DFT results

At the hybrid DFT (HSE06) level, a V_O complex with 2 N replacing 2 neighboring O, near the a-HfO$_{2}$/a-In$_{2}$O$_{3}$ interface (in the amorphous HfO$_{2}$, 5.4 Å away from interface 1) (remark: one site in one model; a metastable level; a nearby site is lower; a lower state of another sort isn't counted; this method missed its lab check) shows a (+1/0) charge transition level above the a-In$_{2}$O$_{3}$ VBM of 1.44 eV.